r2SCAN + Kubo-Greenwood on PBEsol geometries run on cubic Al in Fm3̄m, #225, nickel atoms randomly occupying aluminum lattice sites, 2.9 defects per 100 lattice sites, static lattice, directionally averaged finished: residual resistivity = 4.6 μΩ cm, residual resistivity per defect concentration = 1.6 μΩ cm per % of sites
LDA + Kubo-Greenwood on PBEsol geometries run on TiSi2 in Fddd, randomly placed Zr atoms on Ti sites, 24.8 per 100 lattice sites, or 74% of the Ti sites, atoms at rest, averaged over directions (remark: the extrapolation to zero broadening is over 20% unsure; unreliable and perhaps mostly an artifact, as the method gives even the perfect crystal a sizable resistivity) finished: residual resistivity = 4.0 μΩ cm, residual resistivity per defect concentration = 0.16 μΩ cm per % of sites
LDA + Kubo-Greenwood on PBEsol geometries run on Ir in Fm-3m, randomly placed Pd atoms on Ir sites, 2.9 per 100 lattice sites, atoms at rest, averaged over directions (remark: spin-orbit coupling, which is left out, would probably raise it) finished: residual resistivity = 3.9 μΩ cm, residual resistivity per defect concentration = 1.4 μΩ cm per % of sites
r2SCAN + Kubo-Greenwood on PBEsol geometries run on cubic ScAl₃ in Pm3̄m, #221, ruthenium atoms randomly occupying aluminum lattice sites, concentration 4% on the aluminum sublattice, 2.9 per 100 sites overall, frozen ions, orientationally averaged finished: residual resistivity = 65.1 μΩ cm, residual resistivity per defect concentration = 23 μΩ cm per % of sites